{"formula": "Ga₂AsTe", "sg": "P-3m1", "case": "carriers: electrons, level: amset-hse06, length: 16, thickness: 5, oxide: 1, gates: 2, supply: 0.7, off: -8", "xc": "HSE06", "remark": "with a gap too narrow to bar tunnelling", "inverse subthreshold slope of the n-channel FET [mV per decade]": 70, "drain-induced barrier lowering (DIBL) of the n-channel transistor [mV/V]": 57}